Simulation summary

trigonal Ir₃CuAl₆ (P3m1), -2% biaxial strain in the (0001) plane
functional: DFT-r2SCAN
remark: doubtful
energy relative to the unstrained structure: 12.05 meV per atom

monoclinic Mg₂PbZnTe₄ (Pm)
functional: DFT-PBEsol
median photon energy hν for optical transitions: 3.708 eV

monoclinic GeCl₃F₃Si (C2/m)
functional: r2SCAN+D3(BJ)
electron effective mass: 0.86 m0

monoclinic SnGeSe₂ (Pm)
functional: rev-vdW-DF2
mean atomic volume: 25.5 Å^3/atom